[RPBE] carbon interstitial at the coincident-site interface joining RuAl(110) to the O-terminated α-quartz-type SiO2(0001) face, Γ = 1/1.26 atoms/nm², 10:6 interface supercell, twisted by 0°, SiO2 lattice strained 1.1% and -1% (remark: not checked against measurements; an idealized interface, with no sites tried inside the SiO2; the partner has distorted; the host has moments that may be an artifact; the interface was relaxed in a higher electronic state): segregation energy at the most stable site, relative to an interstitial site in bulk RuAl (negative = favourable) = -0.60 eV